{"compound": "monoclinic hafnia", "system": "interstitial iron atom, charge 0, spin 1, about C1 symmetry, nucleus: O with 4 Hf at 2.16 to 2.32 Å and 1 Fe at 2.41 Å, 2.41 Å from the atom with the most spin", "method": "r2SCAN on HSE06 geometries", "integrated spin magnetization in the atom's Voronoi volume [electrons]": 0.036}
{"compound": "diamond cubic Si", "space_group": "Fd-3m", "system": "Pt on Si's site, charge -1, spin 1/2, about C1 symmetry, nucleus: Si with 4 Si at 2.34 to 2.36 Å, 3.86 Å from the atom with the most spin", "method": "PBEsol on HSE06 geometries", "remark": "not the lowest state that a search found; the ground state is unsure", "integrated spin magnetization in the atom's Voronoi volume [electrons]": 0.031}
{"compound": "indium(III) phosphide", "system": "indium–phosphorus divacancy, charge -1, spin 1/2, about C3v symmetry, nucleus: P with 3 In at 2.51 to 2.53 Å, 4.83 Å from the atom with the most spin, mean of 3 alike", "method": "HSE06 hybrid DFT", "remark": "this charge is never the stable one", "integrated spin magnetization in the atom's Voronoi volume [electrons]": 0.005}
{"compound": "4H-SiC", "space_group": "P63mc", "system": "Cl on C's site next to interstitial H, 4H polytype, charge +1, spin 1/2, on the quasi-cubic site of C, about C1 symmetry, nucleus: Si with 3 C at 1.83 Å, 1 Cl at 2.51 Å and 2 Si at 2.61 to 2.62 Å, with the most spin", "method": "r2SCAN on HSE06 geometries", "integrated spin magnetization in the atom's Voronoi volume [electrons]": 0.347}
{"compound": "α-quartz silicon dioxide", "system": "boron dopant on a silicon site adjacent to a gallium dopant on a silicon site, charge -1, spin 1/2, about C1 symmetry, nucleus: Si with 4 O at 1.60 to 1.62 Å, 3.56 Å from the atom with the most spin", "method": "PBEsol on HSE06 geometries", "integrated spin magnetization in the atom's Voronoi volume [electrons]": 0.002}
{"compound": "beta-silicon nitride", "system": "chromium dopant on a silicon site, charge 0, spin 1, about Cs symmetry, nucleus: Si with 4 N at 1.73 Å, 3.04 Å from the atom with the most spin", "method": "r2SCAN on HSE06 geometries", "integrated spin magnetization in the atom's Voronoi volume [electrons]": 0.005}